Computed values

transition-state theory on ωB97M-V//r2SCAN+rVV10 run on amorphous Al2O3 with 7.2 OH per nm², reaction O-H* + HfCp2Cl2 → O-Hf(C5H5)2Cl* + HCl (HfCp2Cl2 = dichlorobis(cyclopentadienyl)hafnium), 1.11 nm² cell, gas at 10 Pa (remark: r2SCAN+rVV10 missed its lab check on sticking probabilities; no saddle was found; one patch of a glass that a learned potential made; the slab has a lower form; with estimated vibrations) finished: lg(r_net / s⁻¹) per site, competing pathways excluded, T = 150 °C = 4.1, lg(r_net / s⁻¹) per site, competing pathways excluded, T = 250 °C = 4.1, lg(r_net / s⁻¹) per site, competing pathways excluded, T = 350 °C = 4.0, lg(r_net / s⁻¹) per site, competing pathways excluded, T = 450 °C = 4.0
transition-state theory on rev-vdW-DF2//r2SCAN+rVV10 run on amorphous SiO2 surface with an OH density of 4.1 nm⁻², reaction [C6H4N3]* + Ru(tmm)(CO)3 → [C6H4N3]Ru(tmm)(CO)2* + CO (Ru(tmm)(CO)3 = tricarbonyl(trimethylenemethane)ruthenium) at a full inhibitor layer of benzotriazole (bound by benzotriazole + OH* → C6H4N3* + H2O; 2.1 per nm²), less one molecule per cell,, 10 Pa gas pressure, 1.45 nm² cell (remark: not checked against measurements; a lower path may exist; an unconfirmed saddle; one patch of a glass that a learned potential made; the reference layer relaxed to a lower form; the slab has a lower form; with estimated vibrations) finished: lg(r_net / s⁻¹) per site, competing pathways excluded, T = 150 °C = -18.8, lg(r_net / s⁻¹) per site, competing pathways excluded, T = 250 °C = -15.3, lg(r_net / s⁻¹) per site, competing pathways excluded, T = 350 °C = -13.0
transition-state theory on optB88-vdW//r2SCAN+rVV10 run on pristine Ru(0001), reaction Hhfac → hfac* + H* (by O-H scission; Hhfac = hexafluoroacetylacetone (enol)), 10 Pa gas pressure, 1.01 nm² cell (remark: r2SCAN+rVV10 missed its lab check on sticking probabilities; with estimated vibrations) finished: lg(r_net / s⁻¹) per site, competing pathways excluded, T = 150 °C = 4.2, lg(r_net / s⁻¹) per site, competing pathways excluded, T = 250 °C = 4.2, lg(r_net / s⁻¹) per site, competing pathways excluded, T = 350 °C = 4.2, lg(r_net / s⁻¹) per site, competing pathways excluded, T = 450 °C = 4.1
transition-state theory on rev-vdW-DF2//r2SCAN+rVV10 run on pristine W(110), reaction Hf(NMe2)4 → C8H23HfN4* + H* (by C-H scission; Hf(NMe2)4 = tetrakis(dimethylamido)hafnium) at a full inhibitor layer of butanal (bound by butanal → C4H7O* + ½ H2; 4.0 per nm²), less one molecule per cell,, 10 Pa gas pressure, 1.48 nm² cell (remark: not checked against measurements; assumes that the H is carried off; with estimated vibrations) finished: lg(r_net / s⁻¹) per site, competing pathways excluded, T = 150 °C = -3.1, lg(r_net / s⁻¹) per site, competing pathways excluded, T = 250 °C = -3.8, lg(r_net / s⁻¹) per site, competing pathways excluded, T = 350 °C = -4.2
transition-state theory on optB88-vdW//r2SCAN+rVV10 run on amorphous Si3N4 with 4.3 NH2 and 4.3 NH per nm², reaction N-H* + SiH2(NEt2)2 → N-SiH(NEt2)2* + H2 (SiH2(NEt2)2 = bis(diethylamino)silane), 2.33 nm² cell, gas at 10 Pa (remark: r2SCAN+rVV10 missed its lab check on sticking probabilities; its edge-sharing tetrahedra may be unusually reactive; one patch of a glass that a learned potential made; the slab has a lower form; with estimated vibrations) finished: lg(r_net / s⁻¹) per site, competing pathways excluded, T = 150 °C = -8.0, lg(r_net / s⁻¹) per site, competing pathways excluded, T = 250 °C = -7.0, lg(r_net / s⁻¹) per site, competing pathways excluded, T = 350 °C = -6.3, lg(r_net / s⁻¹) per site, competing pathways excluded, T = 450 °C = -5.8
transition-state theory on rev-vdW-DF2//r2SCAN+rVV10 run on pristine Cu(111), reaction [I]* + HfCl4 → Cl* + [I]HfCl3 at a full inhibitor layer of iodoethane (bound by EtI → C2H5* + I*; 2.7 per nm²), 10 Pa gas pressure, 1.48 nm² cell (remark: not checked against measurements; from a constrained structure, not a true saddle; the products lie above the transition state; the top may be a constrained point on the way into the layer; with estimated vibrations) finished: lg(r_net / s⁻¹) per site, competing pathways excluded, T = 150 °C = -6.9, lg(r_net / s⁻¹) per site, competing pathways excluded, T = 250 °C = -4.7, lg(r_net / s⁻¹) per site, competing pathways excluded, T = 350 °C = -3.2